Computed values

Within HSE06, an O vacancy with added 2 H near the interface of SiO2 on Si0.5Ge0.5(001) strained to Si (0.3 Å into the Si0.5Ge0.5 from interface 1) (remark: one site in one model; shallow levels aren't counted) is found to have a stable charge across the gap of Si0.5Ge0.5 of 0.00 e.